First-principles data

Formula, Space group, System, Theory, Remark, Result
rutile magnesium fluoride, "P4₂/mnm, No. 136", Au incorporated on the Mg sublattice, r2SCAN meta-GGA, -, Bader charge of the Au atom (defect charge +2) 1.93 e; Bader charge of the Au atom (defect charge +1) 1.66 e; Bader charge of the Au atom (defect charge 0) 1.24 e; Bader charge of the Au atom (defect charge -1) 0.67 e; Bader charge of the Au atom (defect charge -3) -0.74 e
rhombohedral aluminum fluoride, -, Au in an interstitial position, r2SCAN meta-GGA, the guest may have taken a host atom's site, Bader charge of the Au atom (defect charge -1) -0.70 e